{"formula": "(100) Rb3O4F surface", "sg": "I4/mmm", "case": "6.1 Å slab", "xc": "r2SCAN", "work function Φ [eV]": 3.80}